Simulation summary

Formula	Case	Theory	Remark	Log10 of the zero-point-corrected forward rate per second (at 125 °C)	Log10 of the zero-point-corrected forward rate per second (at 400 °C)	Log10 of the zero-point-corrected reverse rate per second (at 125 °C)	Log10 of the zero-point-corrected reverse rate per second (at 400 °C)
O vacancy near the interface of SiO2 on the polar faces of 4H-SiC	5.2 Å into the amorphous SiO2 from interface 1, the Si face, (0001), of 4H-SiC against SiO2, total charge 0, reaction: Si-Si + H2 → Si-H + H-Si	r2SCAN + transition-state theory with a kT/h prefactor	one path at one site in one model; not checked against measurements	-13.0	-2.2	-27.2	-10.6